Computed values

crystal; space group; case; method; remark; result
Zr₃NbN₃; Cmcm; -; BEEF-vdW; -; theoretical band gap E_g 0.0 eV
Al2B4N5As; R3; Cd substituting for Al (site 2 of 2), 1 in 8; r²SCAN; -; substitution energy 5.7 eV
Y₃AuZn₂; P3̄m1; Au-site Ni, 1 in 6; r²SCAN; -; "lattice parameter along the a axis 5.030 Å; c 6.172 Å; doped-site bond distance d_avg, averaged over the 8 nearest neighbours 3.005 Å; relative change in mean atomic volume -1.039 %"
CaRhBi2; P4/nmm; -; OFR2; doubtful: it includes the strain energy of another functional's geometry; formation enthalpy -0.5 eV/atom
Ti8AgPdZn2; I4/mmm; -; r²SCAN; -; "ρ 6.185 g/cm^3; average distance from each atom to its closest neighbor 2.774 Å; lattice parameter along the a axis 4.232 Å; c 21.82 Å; mean Ag–neighbor distance (12 nearest neighbors) 2.883 Å; mean Pd–neighbor distance (12 nearest neighbors) 2.883 Å"
IrNi₂Sb₆(112̄0) surface; P3̄1m; 13.3 Å film; PBEsol; -; work function Φ 4.7 eV
BaGeO₃ (barium metagermanate); P2₁2₁2₁; (100) face, 4.6 Å film; r²SCAN; -; "average distance from each atom to its closest neighbor 1.903 Å; geometric slab thickness excluding atomic radii 2.280 Å; separation of the closest pair of atoms 1.708 Å"
ScBr₃ (scandium tribromide); R3̄; -; r²SCAN+D3(BJ); -; V/N 30 Å^3/atom